Computed values

1. AuTi3 (space group P4/mmm), +2% biaxial strain in the (001) plane, other dimensions held: SCAN density of electronic states g(E) within roughly 0.2 eV on either side of the Fermi level 1.023 states/eV per atom, average electron speed at the Fermi level 2.035 10⁵ m/s
2. TiHf2B6 (space group P6/mmm): r²SCAN+D3(BJ)-ATM density of electronic states g(E) within roughly 0.2 eV on either side of the Fermi level 0.113 states/eV per atom
3. LaPdAuAg (space group R3m): mBEEF density of electronic states g(E) within roughly 0.2 eV on either side of the Fermi level 0.380 states/eV per atom, average electron speed at the Fermi level 5.613 10⁵ m/s
4. InCu2Au3 (space group P-6m2): r2SCAN (remark: doubtful) density of electronic states g(E) within roughly 0.2 eV on either side of the Fermi level 0.245 states/eV per atom
5. Ta4CoCuAl4 (space group Amm2): mBEEF density of electronic states g(E) within roughly 0.2 eV on either side of the Fermi level 0.453 states/eV per atom, spin polarization near the Fermi level 13.31 %, largest single-site spin moment (m_max) 1.473 Bohr magnetons
6. δ-WC, +4.5% shear strain between [0001] and [11-20]: HSE06 density of electronic states g(E) within roughly 0.2 eV on either side of the Fermi level 0.094 states/eV per atom, total energy per atom referenced to zero strain 22.21 meV/atom, τ 15.32 GPa
7. C40 TaGe2, at 15 GPa: r2SCAN density of electronic states g(E) within roughly 0.2 eV on either side of the Fermi level 0.337 states/eV per atom
8. ZnAu3Hf2 (space group P4mm): OFR2 density of electronic states g(E) within roughly 0.2 eV on either side of the Fermi level 0.735 states/eV per atom
9. WTa3 (space group Immm): AM05 density of electronic states g(E) within roughly 0.2 eV on either side of the Fermi level 0.927 states/eV per atom, average electron speed at the Fermi level 5.164 10⁵ m/s
10. SnAuCu (space group R-3m), on the lattice of CuInSn: WC density of electronic states g(E) within roughly 0.2 eV on either side of the Fermi level 0.395 states/eV per atom
11. BiZnCu (space group F-43m): LDA density of electronic states g(E) within roughly 0.2 eV on either side of the Fermi level 0.334 states/eV per atom, average electron speed at the Fermi level 10.48 10⁵ m/s
12. Ir2TaZr5 (space group P-4m2): LAK density of electronic states g(E) within roughly 0.2 eV on either side of the Fermi level 1.044 states/eV per atom